- monoclinic HfO2 in P21/c, In on Hf's site next to La on Hf's site, charge -1, spin 1/2, about C1 symmetry, nucleus: Hf with 7 O at 2.03 to 2.31 Å, 2.16 Å from the atom with the most spin: r2SCAN on HSE06 geometries (remark: this charge is never the stable one; the isotropic part lacks core polarization) isotropic hyperfine coupling constant of ¹⁷⁷Hf -4.25 MHz, axial part (A∥ − A$_{iso}$)/2 of the ¹⁷⁷Hf hyperfine tensor 1.79 MHz